DFT results

When Zn substituting for B in BAlSb2 [R3m] (1 in 7) is calculated with PBE+D3(BJ), the D(E) averaged from about 0.4 eV below to about 0.4 eV above E$_F$ is 0.126 states/eV per atom.
We ran RPBE on nickel-site palladium (PdNi) in MoNiSi [F$\bar{4}$3m] (substituted fraction x = 1/8) and found that its D(E) averaged from about 0.4 eV below to about 0.4 eV above E$_F$ is 0.936 states/eV per atom, its net spin magnetization integrated over the cell is 0.018 Bohr magnetons and its largest on-site spin moment is 0.002 Bohr magnetons.
When a neutral Se vacancy in β-AuSe [C2/m] (36-atom cell) is calculated with PBE+D3(BJ), the D(E) averaged from about 0.4 eV below to about 0.4 eV above E$_F$ is 0.225 states/eV per atom.
We ran DFT-PBE on a neutral Rh vacancy in Ir3Rh [I4/mmm] (32-atom cell) and found that its D(E) averaged from about 0.4 eV below to about 0.4 eV above E$_F$ is 1.023 states/eV per atom.
We ran vdW-DF-cx on Fe$_3$CoPt$_5$Ni$_3$ [P2/m] and found that its D(E) averaged from about 0.4 eV below to about 0.4 eV above E$_F$ is 0.914 states/eV per atom, its spin polarisation of the electronic states near the Fermi level is -44.99 % and its largest on-site spin moment is 3.124 Bohr magnetons.
We ran DFT-PBEsol on TaN [P$\bar{6}$m2] (at a (0001) biaxial strain of -2.4%) and found that its D(E) averaged from about 0.4 eV below to about 0.4 eV above E$_F$ is 0.050 states/eV per atom.
When alpha-SnO [P4/nmm] is calculated with optB88-vdW, the D(E) averaged from about 0.4 eV below to about 0.4 eV above E$_F$ is 0.036 states/eV per atom.
We ran DFT-PBE on nitrogen-site carbon (CN) (site 1 of 3) in Ta$_2$Nb$_3$N$_5$ [Amm2] (doped with 10% carbon) (remark: doubtful) and found that its D(E) averaged from about 0.4 eV below to about 0.4 eV above E$_F$ is 0.223 states/eV per atom.
We ran MS2 on rhombohedral Sb (remark: doubtful) and found that its D(E) averaged from about 0.4 eV below to about 0.4 eV above E$_F$ is 0.203 states/eV per atom.
We ran DFT-PBE on Zr substituting for Lu in B2 LuAu [Pm-3m] (12.5% Zr) and found that its D(E) averaged from about 0.4 eV below to about 0.4 eV above E$_F$ is 0.698 states/eV per atom.
When aluminum-site cadmium (CdAl) (next to 2 Cu and 5 Pt) in Pt$_3$CuAl$_4$ [R3] (doped with 25% cadmium) is calculated with DFT-PBEsol (remark: doubtful: the average over energy may be far from the value at the Fermi level itself, and can even change the other way), the D(E) averaged from about 0.4 eV below to about 0.4 eV above E$_F$ is 0.238 states/eV per atom.
We ran revPBE on barium-site lanthanum (LaBa) in BaSrSi$_4$ [P2/m] (substituted fraction x = 1/4) and found that its D(E) averaged from about 0.4 eV below to about 0.4 eV above E$_F$ is 0.330 states/eV per atom.
When tantalum-site scandium (ScTa) in HfTaNbC$_3$ [P3m1] (substituted fraction x = 1/4) is calculated with DFT-r2SCAN, the D(E) averaged from about 0.4 eV below to about 0.4 eV above E$_F$ is 0.242 states/eV per atom.
We ran rev-vdW-DF2 on Si2GeSn [Cm] and found that its D(E) averaged from about 0.4 eV below to about 0.4 eV above E$_F$ is 0.113 states/eV per atom.
We ran DFT-PBE on indium-site magnesium (MgIn) (next to 4 Ag, 2 Cu and 6 In) in Ag$_3$Cu$_3$In$_2$ [Pmm2] (doped with 25% magnesium) and found that its D(E) averaged from about 0.4 eV below to about 0.4 eV above E$_F$ is 0.276 states/eV per atom.
When δ-FeSe is calculated with DFT-r2SCAN, the D(E) averaged from about 0.4 eV below to about 0.4 eV above E$_F$ is 1.067 states/eV per atom, the spin polarisation of the electronic states near the Fermi level is -45.90 % and the largest on-site spin moment is 2.863 Bohr magnetons.
We ran DFT-PBEsol on AgPt [P4/mmm] (remark: doubtful) and found that its D(E) averaged from about 0.4 eV below to about 0.4 eV above E$_F$ is 0.664 states/eV per atom.
We ran DFT-PBE on Hf$_3$Nb$_5$N$_8$ [Amm2] and found that its D(E) averaged from about 0.4 eV below to about 0.4 eV above E$_F$ is 0.329 states/eV per atom.
We ran DFT-r2SCAN on L11 PtPd (remark: doubtful) and found that its D(E) averaged from about 0.4 eV below to about 0.4 eV above E$_F$ is 1.538 states/eV per atom.
We ran DFT-PBEsol on Ta$_7$W [Im$\bar{3}$m] and found that its D(E) averaged from about 0.4 eV below to about 0.4 eV above E$_F$ is 1.182 states/eV per atom.
When Co$_2$NiSi$_6$ [C2/m] is calculated with DFT-PBE, the D(E) averaged from about 0.4 eV below to about 0.4 eV above E$_F$ is 0.235 states/eV per atom.
When a neutral N interstitial in AlB2-type TiB2 [P6/mmm] (24-atom cell) is calculated with RPBE, the D(E) averaged from about 0.4 eV below to about 0.4 eV above E$_F$ is 0.203 states/eV per atom.
When C substituting for N in Zr2N [P42/mnm] (1 in 8) is calculated with DFT-PBE, the D(E) averaged from about 0.4 eV below to about 0.4 eV above E$_F$ is 0.518 states/eV per atom.
We ran DFT-PBEsol on the neutral iridium self-interstitial (Ir$_{i}$) in anatase-type IrO$_2$ (supercell of 30 atoms) and found that its D(E) averaged from about 0.4 eV below to about 0.4 eV above E$_F$ is 0.440 states/eV per atom.
We ran DFT-PBEsol on iron-site gallium (GaFe) in CsCl-type CoFe (substituted fraction x = 1/16) and found that its D(E) averaged from about 0.4 eV below to about 0.4 eV above E$_F$ is 0.681 states/eV per atom, its spin polarisation of the electronic states near the Fermi level is -49.35 %, its net spin magnetization integrated over the cell is 67.92 Bohr magnetons and its largest on-site spin moment is 2.752 Bohr magnetons.
We ran GFN1-xTB (tight binding) on a neutral missing sulfur atom (VS) (site 3 of 4) in TaW$_2$MoS$_8$ [P$\bar{6}$m2] (supercell of 36 atoms) and found that its D(E) averaged from about 0.4 eV below to about 0.4 eV above E$_F$ is 0.236 states/eV per atom.
When face-centered cubic Pt is calculated with r²SCAN+D3(BJ) (remark: doubtful), the D(E) averaged from about 0.4 eV below to about 0.4 eV above E$_F$ is 1.430 states/eV per atom.
When Hf$_2$Zr$_2$TaNbN$_6$ [C2] is calculated with DFT-PBEsol, the D(E) averaged from about 0.4 eV below to about 0.4 eV above E$_F$ is 0.335 states/eV per atom and the alloy formation enthalpy from the Imm2 parent compounds HfZrNbN$_3$ and HfZrTaN$_3$ is -2.489 meV/atom.
We ran AM05 on CoNiGeSi [Pmm2] and found that its D(E) averaged from about 0.4 eV below to about 0.4 eV above E$_F$ is 0.539 states/eV per atom.
When carbon-site boron (BC) (site 2 of 6) in NbW$_2$Mo$_3$C$_6$ [P3m1] (doped with 16.7% boron) is calculated with TPSS, the D(E) averaged from about 0.4 eV below to about 0.4 eV above E$_F$ is 0.365 states/eV per atom.
We ran DFT-PBEsol on Cl substituting for C in a sheet of YCI (12.5% Cl) and found that its D(E) averaged from about 0.4 eV below to about 0.4 eV above E$_F$ is 0.278 states/eV per atom.
When L12 Cu$_3$Ag is calculated with DFT-PBEsol, the D(E) averaged from about 0.4 eV below to about 0.4 eV above E$_F$ is 0.309 states/eV per atom and the ΔE$_{mix}$ vs. Fm$\bar{3}$m Ag and Fm$\bar{3}$m Cu is 83.34 meV/atom.